{"formula": "Si(100)-(2×1):F with one F per dimer Si atom", "case": "one impact of a neutral 5 eV Cl atom, incident along the normal, on a line that passes 1.31 Å from Si 2.5 Å below the top and 0.63 Å from Si 3.9 Å below the top, slab at 0 K, depths below the host's highest atom, negative above it", "xc": "r2SCAN molecular dynamics", "remark": "the total energy wasn't well conserved; one trajectory, not a mean", "total kinetic energy of the slab atoms after 292.5 fs [eV]": 2.01}
{"formula": "bare W(100)", "case": "one impact of a neutral 25 eV He atom, incident along the normal, on a line that passes 0.42 Å from W at the top and 1.76 Å from W 1.5 Å below the top, slab at 0 K, depths below the host's highest atom, negative above it", "xc": "r2SCAN molecular dynamics", "remark": "one trajectory, not a mean", "total kinetic energy of the slab atoms after 0.4 fs [eV]": 0.00, "total kinetic energy of the slab atoms after 2.2 fs [eV]": 0.00, "total kinetic energy of the slab atoms after 4.1 fs [eV]": 0.00, "total kinetic energy of the slab atoms after 6 fs [eV]": 0.00, "total kinetic energy of the slab atoms after 8.5 fs [eV]": 0.34, "total kinetic energy of the slab atoms after 11 fs [eV]": 1.45}